compound; functional; remark; result
monolayer WSe2; HSE06+D3(BJ)//r2SCAN+rVV10; a thin slab's edges, which may be those of its other face; "valence band maximum relative to the vacuum level -5.48 eV; conduction band minimum relative to the vacuum level -3.44 eV"
bare monoclinic ZrO2(-111); r2SCAN+rVV10; a thin slab's edges, which may be those of its other face; "valence band edge energy on the absolute vacuum scale -6.85 eV; E_CBM − E_vac -2.73 eV"